Computed values

r2SCAN meta-GGA run on Sr5Ge5Si2 [C2/m] finished: CIELAB lightness L* = 69, a* coordinate in CIELAB color space = -1, color parameter b* = -4, colour coordinate C* (CIELAB) = 4
r²SCAN shifted to the HSE06 gap run on LiBaGdS₃ [#12] finished: refractive index (589 nm, 7° from c) = 2.32, 589 nm index of refraction with vibration direction approximately normal to (100) = 2.40, b-axis refractive index at 589 nm = 2.41
r2SCAN meta-GGA run on Pd6Cu2Al [Fmmm] finished: CIELAB lightness L* = 82, a* coordinate in CIELAB color space = 1, color parameter b* = 6, colour coordinate C* (CIELAB) = 6
r²SCAN+rVV10 run on C₆H₁₃ClN₂ [#36] finished: formation energy = -0.19 eV/atom
r2SCAN meta-GGA run on Na10EuSn12 [I-43m] finished: B/G ratio = 1.89, longitudinal wave velocity = 3.07 km s⁻¹, transverse acoustic velocity = 1.71 km s⁻¹, mean sound speed = 1.91 km s⁻¹, θD = 181 K, κ_min = 0.37 W m⁻¹ K⁻¹
r2SCAN meta-GGA run on Nb₂VCo₃ [#194] finished: reflectance at 450 nm = 61 %, reflectance at 550 nm = 62 %, reflectance at 633 nm = 62 %, reflectance at 650 nm = 62 %
r²SCAN+rVV10 run on Ce₂TeSe₃ [#28] finished: Ce 5d partial density of states at the Fermi level per eV per Ce atom = 0.052, Ce 4f partial density of states at the Fermi level per eV per Ce atom = 0.043, Te 5s partial density of states at the Fermi level per eV per Te atom = 0.009, Te 5p partial density of states at the Fermi level per eV per Te atom = 0.11, Se 4p partial density of states at the Fermi level per eV per Se atom = 0.041
r²SCAN+rVV10 run on Ca₂MgBi₂ [#36] finished: B0 = 33 GPa
r2SCAN meta-GGA run on CaY₂In₉ [#123] finished: bare plasma frequency ωpl = 5.90 eV, square root of the mean-square Fermi velocity = 8.49 ×10⁵ m/s, interconnect figure of merit ρλ = 13.0 ×10⁻¹⁶ Ω m², plasma frequency along the direction where it is lowest = 5.86 eV, largest intraband plasma frequency = 5.98 eV, best-axis ρλ = 12.8 ×10⁻¹⁶ Ω m²
r2SCAN meta-GGA run on MoIr₂ [#62] finished: ratio of absorption cross-section to particle volume for a small sphere suspended in water at wavelengths of 400 to 700 nm = 6.1 μm²/μm³, ratio of absorption cross-section to particle volume for a small sphere suspended in water at wavelengths of 700 to 1350 nm = 2.8 μm²/μm³
r²SCAN+U run on BiMnO(PO₄) [#2] finished: magnitude of e²qQ/h at the Mn site = 26.7 MHz, Mn NQR frequency ν_NQR (highest line) = 7.88 MHz, Vzz(P) = -1.05 ×10²¹ V/m², P-site field-gradient asymmetry parameter = 0.84
r²SCAN+U run on V₃O(PO₄)₃ [#11] finished: Bader partial charge averaged over V sites = 2.20 e, Bader partial charge averaged over P sites = 3.89 e, Bader partial charge averaged over O sites = -1.41 e
r2SCAN meta-GGA run on MoCrAs₃ [#12] finished: bare plasma frequency ωpl = 1.73 eV, square root of the mean-square Fermi velocity = 2.16 ×10⁵ m/s, interconnect figure of merit ρλ = 37.8 ×10⁻¹⁶ Ω m², plasma frequency along the direction where it is lowest = 1.42 eV, largest intraband plasma frequency = 1.92 eV, best-axis ρλ = 31.4 ×10⁻¹⁶ Ω m²
r²SCAN+rVV10 run on K₂AgMgBr₅ [#36] finished: me* (DOS) = 0.39 m_e, NC (300 K) = 6.1e+18 per cm³, energy separation to the next conduction band = 0.64 eV, hole mass = 5.0 m_e, hole DOS mass mdh = 6.5 m_e, valence-band effective DOS at 300 K = 4.2e+20 per cm³
r2SCAN meta-GGA run on TlTa₃O₆(SeO₃)₂ [#164] finished: average Bader volume of Tl = 31.6 Å³, average Bader volume of Ta = 9.1 Å³, average Bader volume of Se = 14.6 Å³, average Bader volume of O = 15.3 Å³
r2SCAN meta-GGA run on Sc₄GaSnN [#63] finished: average Bader volume of Sc = 12.0 Å³, average Bader volume of Ga = 35.7 Å³, average Bader volume of Sn = 39.6 Å³, average Bader volume of N = 13.9 Å³